First-principles data

| Compound | Space group | System | Functional | Remark | Result |
|---|---|---|---|---|---|
| InGaZnO4 (amorphous, low density, 5.53 g/cm³) | - | O atom (bonded to 2 Ga and 1 Zn at 1.85 to 1.99 Å), defect-free, quenched sample 1 | HSE06 on r2SCAN geometries | such values missed their lab check; a learned potential made the glass | ¹⁷O C_Q 5.01 MHz |
| α-cristobalite SiO2(101) with 4.9 single silanols per nm² | - | reaction OH* + MeSO3H → O3SMe* + H2O (surface group's replacement), 1.63 nm² cell | ωB97M-V//r2SCAN+rVV10 | not checked against measurements | binding energy before reaction (negative if bound) -1.00 eV; ΔE_rxn from the separated reactants to the separated products -0.31 eV; overall reaction energy at the best site found, separated reactants to separated products -0.36 eV; reaction energy excluding product desorption (separated reactants to adsorbed products) -0.83 eV; ΔE_des of the gaseous product 0.52 eV |
| H-terminated Si(110) (one H per surface Si atom) | - | loss peak (mostly the Si-H stretch of SiH bonded to three Si) in the infrared difference spectrum (after less before, reacting groups only, field normal to the surface, 20 cm-1 line width) of the step Si-H* + SiMe3(NMe2) → Si-SiMe3* + HNMe2, 1.3 nm² cell | r2SCAN+rVV10 | the product may have lower forms | band position (harmonic approximation) 2147 cm-1 |
| P at the Ru(0001)/Si-terminated 3C-SiC(111) coincidence interface | - | one solute atom per 0.76 nm², matched at 4:3 surface cells, rotated by 30°, SiC strained by 1.4% and 1.4% | PBEsol | not checked against measurements; an idealized interface, with no sites tried inside the SiC | impurity segregation energy from substitutional solution in bulk ruthenium, energetically most favourable site (negative if bound) -0.74 eV |
| OH-terminated amorphous Al2O3 (7.2 OH nm⁻²) | - | reaction MoCl5 → MoCl4* + Cl* at a full inhibitor layer of butyl(dimethylamino)dimethylsilane (bound by SiMe2(nBu)(NMe2) + H* → SiC6H15* + C2H7N; 2.7 per nm²), less one molecule per cell,, 1.11 nm² cell, gas at 10 Pa | transition-state theory on r2SCAN+rVV10 | not checked against measurements; an unconfirmed saddle; one patch of a glass that a learned potential made; the reference layer relaxed to a lower form; the slab has a lower form; with estimated vibrations | log10 of the prefactor of the reaction from the adsorbed state in s⁻¹ at 400 °C 12.3; log10 of the first-order rate constant for reaction of the adsorbed species, in s⁻¹, at 400 °C 2.8 |
| Zr at the Σ17 (530)[001] symmetric tilt grain boundary in bcc Mo | - | substituting on the most compressed Mo site, one solute atom per 0.87 nm² | r2SCAN | this method missed its lab check | segregation energy relative to a substitutional site in bulk Mo (negative = favorable segregation) 0.36 eV |
| clean (-111)-oriented monoclinic HfO2 surface | - | C atom (bonded to 2 H, C and Ga; C-C 1.53 Å, C-Ga 1.98 Å) of intact adsorbed GaEt3, coverage 0.76 per nm² | r2SCAN ΔSCF on r2SCAN+rVV10 geometries | its lab check passed, but had no case like this | C 1s XPS binding energy referred to the vacuum level of the surface before adsorption and calibrated to a single measured peak 288.34 eV |
| β-Si3N4(0001) with surface densities of 6.0 nm⁻² for NH2 and 6.0 nm⁻² for NH | - | band of the bend of NH bonded to two Si (the higher in wavenumber of 2 such; 2 modes per cell) at the reacting site before the step N-H* + MoF6 → N-MoF5* + HF, 1.5 nm² cell | PBEsol | not checked against measurements | IR intensity per cell with the field normal to the surface 18 km/mol |
| gaseous SnCl2(NCMe)⁻ | - | doublet, in loosely held pieces, anion of: (acetonitrile)dichlorotin | ωB97X-D3(BJ) | - | minimum Sn-Cl distance 2.484 Å; interatomic distance d(Sn-N) 6.535 Å |
| one Nb atom on free-standing graphene with a four-atom hole (one C and its three neighbours) whose 6 rim atoms each carry one H | - | - | HSE06+rVV10 on r2SCAN+rVV10 geometries | the same calculation in r2SCAN+rVV10 missed its lab check | E_TS (through-sheet penetration, free atom = 0) -2.80 eV; energy relative to an adatom on the pristine sheet at the transition state for passing through -1.60 eV |
| the aqueous cleavage of the Si-O bond of Si(OH)3-OSi(OH)3 (a cluster model of SiO2) by H3PO4 with H3O⁺ | - | 3 further explicit waters, etchant at 1 mol/L, its parts already together, associative path | r2SCAN-D4/SMD//B3LYP-D4 | this method missed its lab check; the change with temperature is unreliable | log10 k (Eyring, per bond, k in s⁻¹, 80 °C, 1 M preassociated etchant) 3.4; log10 k (Eyring, per bond, k in s⁻¹, 160 °C, 1 M preassociated etchant) 3.0 |
| amorphous oxide of Ga and Zn in the atomic ratio 5:1 | - | O atom (bonded to 3 Ga; 3.44 Å from the defect) at interstitial H (charge -1; as a hydroxyl; nearest metals Ga at 2.4 Å, Ga at 2.6 Å, Ga at 2.6 Å, Ga at 2.8 Å and Zn at 2.8 Å) | r2SCAN | not checked against measurements; a learned potential made the glass; it may ionize in a larger cell; metals trap two of the electrons, and in HSE06 such forms are almost never as stable as charge +1; includes a lasting rearrangement of the glass; without the cell's charged background, about 0.2 eV higher per unit of positive charge; with the core hole its sign may differ | initial-state O 1s core-level shift (CLS) from the mean O binding energy in the defect-free film -0.19 eV; ΔE_B(O 1s, initial state) with respect to the same site in the defect-free cell 0.08 eV |
| aqueous oxidation of the Si-Si bond of Si(AsH2)(SiH3)(OH)-SiH3 (a cluster model of silicon with arsenic) by H2O2 | - | 3 further explicit waters, etchant at 1 mol/L, multistep oxidation | LC-ωPBE-D3(BJ)/SMD//B3LYP-D4 | this method missed its lab check; the change with temperature is unreliable | log10(k_Eyring/s⁻¹) per bond at 80 °C with 1 mol/L etchant -7.5 |
| H-covered GaN(0001) | - | reaction Ga(CH3)3(g) + H* → Ga(CH3)2* + CH4(g) (exchange with a surface group; the molecule's C atom bonds to the surface group's H atom, and the rest of the molecule stays on the surface) at a surface Ga atom, H on three top atoms in four, 1.05 nm² cell | rev-vdW-DF2//r2SCAN+rVV10 | not checked against measurements; other bonds change too; the product isn't quite the equation's | ΔE_rxn from the separated reactants to the separated products 0.16 eV; reaction energy excluding product desorption (separated reactants to adsorbed products) 0.04 eV; ΔE_des of the gaseous product 0.12 eV |
| dissociation of CH2CHCHC* into CHCHCHC* and H* on the Si-terminated TiSi(210) surface (lattice parameters b < c < a) | - | - | harmonic transition-state theory on rev-vdW-DF2 | this method missed its lab check on barriers | decadic logarithm of the forward rate coefficient in s⁻¹ at 200 °C 6.4; decadic logarithm of the forward rate coefficient in s⁻¹ at 300 °C 7.5; decadic logarithm of the forward rate coefficient in s⁻¹ at 400 °C 8.3; log10 of the site-normalized backward rate constant in s⁻¹ at unit coverages, 300 °C 3.5 |
| CH3CH2CH3* → CH3CH2CH2* + H* on the Sc/Si-terminated ScSi(010) surface (lattice constants c < a < b) | - | - | harmonic transition-state theory on optB88-vdW//rev-vdW-DF2 | the same calculation in rev-vdW-DF2 missed its lab check on barriers; the program warned about an electronic state | decadic logarithm of the forward rate coefficient in s⁻¹ at 200 °C 1.8; decadic logarithm of the forward rate coefficient in s⁻¹ at 300 °C 3.7; decadic logarithm of the forward rate coefficient in s⁻¹ at 400 °C 5.0; log10 of the site-normalized backward rate constant in s⁻¹ at unit coverages, 300 °C 2.2; log10 γ at 300 °C, γ = reaction probability per gas-surface collision -7.9 |
| isolated system of one neutral lutetium atom and one neutral osmium atom | - | lowest electronic state found | scalar-relativistic r2SCAN | - | energy separation of the two lowest-lying electronic configurations found at an internuclear distance of 0.45 Å 0.43 eV; energy separation of the two lowest-lying electronic configurations found at an internuclear distance of 0.5 Å 0.66 eV; energy separation of the two lowest-lying electronic configurations found at an internuclear distance of 0.6 Å 0.20 eV; energy separation of the two lowest-lying electronic configurations found at an internuclear distance of 0.7 Å 0.41 eV; energy separation of the two lowest-lying electronic configurations found at an internuclear distance of 0.8 Å 0.84 eV; energy separation of the two lowest-lying electronic configurations found at an internuclear distance of 1.8 Å 0.19 eV |
| SiC | P63mc | 4H polytype, in hydrostatic tension | PBEsol | not checked against measurements | theoretical strength in hydrostatic tension at the first true-stress peak 38.9 GPa; mean linear engineering strain at peak stress 16 % |
| zeta-niobium pentoxide | - | Al-on-Nb substitution (AlNb), in the growth that favours it most, with chemical potentials relative to the elements of -6.78 eV for Al and -7.36 eV for Nb | r2SCAN with HSE06 band edges | not checked against measurements | energy of formation for net charge 0 with the electron chemical potential at the VBM 4.02 eV; energy of formation for net charge -1 with the electron chemical potential at the VBM 5.10 eV; energy of formation for net charge -2 with the electron chemical potential at the VBM 6.27 eV; formation energy with the Fermi level at midgap 2.21 eV |
| the Σ11 (332)[1-10] symmetric tilt grain boundary in diamond-cubic Ge | - | - | PBEsol | not checked against measurements; may depend on the cell's size | GBE (grain boundary energy) 0.304 J m⁻² |
| the gas-phase ligand exchange Cu(acac)2 + AlH(CH3)2 → CuH(acac) + Al(acac)(CH3)2 | - | acac: acetylacetonate | r2SCAN-D4//ωB97X-D3(BJ) | not checked against measurements | transition-state enthalpy at 298 K (relative to the separated reactants, doublet path, step 1 of 2) -107.1 kJ/mol |
| a-Si2N2O surface with 1.7 NH2 nm⁻², 3.4 OH nm⁻² and 3.4 NH nm⁻² | - | reaction N-H* + SiHCl3 → N-SiHCl2* + HCl, 1.18 nm² cell | r2SCAN+rVV10 | its edge-sharing tetrahedra may be unusually reactive; one patch of a glass that a learned potential made; the product isn't quite the equation's; the slab has a lower form | interatomic distance across the newly formed Si–N bond in the relaxed product 1.69 Å |
| reaction Rh(chd)* → Rh(cyclo[CH2CHCHCHCHCH])* + H* on Rh(111) | - | chd: 1,3-cyclohexadiene | harmonic transition-state theory on r2SCAN+rVV10//rev-vdW-DF2 | the same calculation in rev-vdW-DF2 missed its lab check on barriers; the slab's lower magnetic state isn't used | decadic logarithm of the forward rate coefficient in s⁻¹ at 200 °C 7.5; decadic logarithm of the forward rate coefficient in s⁻¹ at 300 °C 8.3; decadic logarithm of the forward rate coefficient in s⁻¹ at 400 °C 8.8; log10 of the site-normalized backward rate constant in s⁻¹ at unit coverages, 300 °C 2.3 |
| TiO2:Al (rutile, 2 Al_Ti + 1 V_O in 8 f.u.) | - | lowest arrangement found, (001) film at 0% biaxial strain, space group Cm | HSE06 on r2SCAN+rVV10 geometries | not checked against measurements | computed band-gap energy 3.80 eV |
| I atom elimination from GeBrI2 upon gas-phase electron capture to leave the GeBrI⁻ anion | - | - | B2GP-PLYP-D3(BJ)//ωB97X-D3(BJ) | not checked against measurements | reaction threshold energy from thermochemistry at 0 K -0.69 eV |
| formation of the LuO⁺/F⁻ ion pair in electron collisions with free LuOF molecules | - | - | r2SCAN-D4//ωB97X-D3(BJ) | not checked against measurements | reaction threshold energy from thermochemistry at 0 K 9.33 eV |
| dissociative (e,2e) reaction of gas-phase InHFCl leading to neutral InHCl and the F⁺ ion | - | - | PBE0-D3(BJ)//ωB97X-D3(BJ) | not checked against measurements | reaction threshold energy from thermochemistry at 0 K 22.05 eV |
| isolated system of one neutral scandium atom and one neutral niobium atom | - | lowest electronic state found, the interaction energy over the bare nuclei's repulsion | scalar-relativistic r2SCAN | not checked against measurements | Coulomb screening factor for atoms 1.2 Å apart 0.00441; Coulomb screening factor for atoms 1.3 Å apart 0.00289; Coulomb screening factor for atoms 1.4 Å apart 0.00180; Coulomb screening factor for atoms 1.5 Å apart 0.00102; Coulomb screening factor for atoms 1.6 Å apart 0.000490; Coulomb screening factor for atoms 1.8 Å apart -4.57e-05 |
| adsorbed WF6 on clean RuAl(110) | - | coverage 1.00 per nm², intact | r2SCAN+rVV10 | partly dissociated, with a bond stretched by over 18%; at best metastable, as a reacted form is lower in r2SCAN+rVV10 | Bader charge on the adsorbate (net, positive for electron loss) -2.03 e; ΔΦ 0.82 eV |
| aqueous-phase [Cu(C7H4O3)(H2O)4] | - | octahedral, doublet, ligand bound by 1 carboxyl O and 1 phenolic O; ligand, in any protonation state: salicylate | ωB97M-V/SMD//B3LYP-D4 with no outer waters | - | ε_HOMO -8.021 eV; lowest unoccupied MO energy (orbital may be spatially diffuse) -0.067 eV; Gibbs energy of solvation in a continuum solvent -194.3 kJ/mol; μ 15.65 D |
| amorphous oxide of In and Ga in the atomic ratio 1:1 | - | In atom (bonded to 6 O and 1 H; to 6 O without the defect; 2.30 Å from the defect) at interstitial H (charge -1; as H on metal; nearest metals Ga at 1.7 Å, Ga at 2.2 Å, In at 2.3 Å, In at 2.9 Å and Ga at 3.1 Å) | HSE06 on r2SCAN geometries | such values missed their lab check, which had only other elements; a learned potential made the glass; usually not the lowest form at this charge; includes a lasting rearrangement of the glass | ¹¹⁵In NMR quadrupolar coupling parameter C_Q -195 MHz |
| clean (-111)-oriented monoclinic ZrO2 surface | - | O atom (bonded to H and C, and to Zr of the surface; donating an H bond to O) of intact adsorbed MeOH, coverage 0.75 per nm² | r2SCAN on r2SCAN+rVV10 geometries | - | ground-state Bader charge of O -1.28 e; Bader charge on O in the core-hole state, including the charge of the hole -0.77 e; Bader electrons gained by the adsorbate upon core-hole creation (overestimates the charge transfer) 0.22 |